First-principles data

DFT (PBE) gives WMoCuAl$_{5}$ in P4/mmm, #123 a ΔH$_{f}$ of -0.21 eV per atom.